Calculated properties

PET-MAD-S 1.6 (machine-learned potential) predicts that NaInPH (P63mc) has an average volume per atom of 20.1 A^3/atom.